Calculated properties

When Sn-doped Al₁₁Ga₃₆In₁N₄₈ is calculated with HSE (32% exact exchange), the formation energy relative to the unstrained binary compounds is 14 meV per cation.
When Sn-doped Al₂₄Ga₂₁B₃N₄₈ is calculated with HSE (32% exact exchange), the formation energy relative to the unstrained binary compounds is 121 meV per cation.
When Ge in Al13Ga35N48 at +1.35% strain is calculated with HSE (32% exact exchange), the formation energy relative to the unstrained binary compounds is 4 meV per cation.
When Sn in Al40Ga4In4N48 is calculated with HSE (32% exact exchange), the formation energy relative to the unstrained binary compounds is 53 meV per cation.
When O-doped Al₄₁Ga₅In₂N₄₈ is calculated with HSE (32% exact exchange), the formation energy relative to the unstrained binary compounds is 30 meV per cation.
We ran HSE (32% exact exchange) on C-doped Al₃₀Ga₁₈N₄₈ and found that its formation energy relative to the unstrained binary compounds is 10 meV per cation.
We ran HSE (32% exact exchange) on C-doped Al₄₄Ga₄N₄₈ and found that its formation energy relative to the unstrained binary compounds is 3 meV per cation.
We ran HSE (32% exact exchange) on Al₂₈Ga₁₉In₁N₄₈ doped with tin and strained to +2% and found that its formation energy relative to the unstrained binary compounds is 28 meV per cation.
We ran HSE (32% exact exchange) on Ge in Al15Ga33N48 at +2% strain and found that its formation energy relative to the unstrained binary compounds is 12 meV per cation.
We ran HSE (32% exact exchange) on O-doped Al₂₅Ga₂₃N₄₈ and found that its formation energy relative to the unstrained binary compounds is 11 meV per cation.
We ran HSE (32% exact exchange) on Sn-doped Al₃₀Ga₁₆B₂N₄₈ and found that its formation energy relative to the unstrained binary compounds is 83 meV per cation.
We ran HSE (32% exact exchange) on S-doped Al₄₂Ga₆N₄₈ and found that its formation energy relative to the unstrained binary compounds is 4 meV per cation.